* monoclinic SnSiGe2 (Pm), neutral tin antisite on the germanium site (next to 3 Ge and 1 Sn), 32-atom simulation cell: r2SCAN+rVV10 calculated gap between filled and empty levels 0.000 eV
* CaYAgS3 (P21/m): HSEsol calculated smallest direct gap 1.960 eV
* Cr3CoTe8 (C2/m), sheet, 2 layers: r2SCAN+rVV10 net moment 0.68 μB per atom
* BaIrP (Cmce), (001) surface, 7.7 Å film: hybrid DFT (HSE06) (remark: doubtful: it includes the strain energy of another functional's geometry) surface energy 1.36 J/m²
* orthorhombic Ba2SrO3 (Fddd): hybrid DFT (HSE06) (remark: doubtful: it includes the strain energy of another functional's geometry) energy of formation -2.61 eV per atom
* BaTiO3 (C2/c), (001) surface, 11.9 Å film: TM ionization potential 5.51 eV
* trigonal Mg2Pd3Sn(10-10) (P-3m1), t_film = 11.7 Å: HSE03 density of states within about 0.2 eV of the Fermi level 0.322 states/eV per atom
* tetragonal La2Pd4P3(100) (I-4m2), t_film = 4.2 Å: DFT (r2SCAN) mean distance to the nearest neighbour 2.511 Å, distance between the film's outermost nuclei 2.322 Å, shortest distance between two atoms 2.328 Å